optB88-vdW//rev-vdW-DF2 run on reaction cymene* + O* → cyclo[C(C(CH3)2)CHCHC(CH3)CHCH]* + OH* on Ru(10-11), cymene: p-cymene (remark: not checked against measurements) finished: reaction energy relative to isolated adsorbed species, without coadsorbate interactions = 0.05 eV
optB88-vdW//rev-vdW-DF2 run on decomposition of adsorbed CH₃NH to adsorbed CH₃ and adsorbed NH on the Mo(321) surface (remark: not checked against measurements) finished: reaction energy relative to isolated adsorbed species, without coadsorbate interactions = -0.86 eV